| Crystal | Symmetry | System | Method | Result |
|---|---|---|---|---|
| BiSbS3 | C2/m | - | PBE+D3(BJ) | density 5.759 g/cm³; mean distance to the nearest neighbour 2.710 Å; lattice constant a 18.36 Å; lattice constant b 3.946 Å; lattice constant c 6.850 Å; β of the conventional cell 97.08 ° |
| WTiV2Si4 | Pmm2 | -0.75% biaxial strain in the (100) plane | PBEsol | density of states within about 0.2 eV of the Fermi level 0.477 states/eV per atom; energy relative to the unstrained cell 1.076 meV/atom; mean in-plane stress, positive in tension -1.595 GPa |